Computed values

[PBE+D3(BJ)] W2Se3Te in P-6m2, P3m1 order with 15% unlike pairs: electron effective mass = 0.42 electron masses
[GGA-PBE] NaLaZr2O6 in P4/mmm, No. 123, at 4 GPa (remark: doubtful): electron effective mass = 0.63 electron masses
[GGA-PBEsol] Hf2ZrTiO8 in P-42m, +1.2% biaxial strain in the (001) plane (remark: doubtful): electron effective mass = 2.58 electron masses
[GGA-PBEsol] GaAl2Sb3 in I-4m2, No. 119, +0.5% uniaxial strain along [001]: electron effective mass = 0.07 electron masses
[GGA-PBE] LuScTa2O8 in P2, No. 3, -2.25% biaxial strain in the (001) plane (remark: doubtful): electron effective mass = 1.90 electron masses
[r2SCAN+rVV10] YIn4N5 in I4/m, No. 87: electron effective mass = 0.12 electron masses
[GGA-PBE] YbZnS2 in R-3m, No. 166, at 6 GPa: electron effective mass = 0.32 electron masses
[GLLB-SC] SbTiNbO6 in P-1, No. 2 (remark: doubtful): electron effective mass = 2.64 electron masses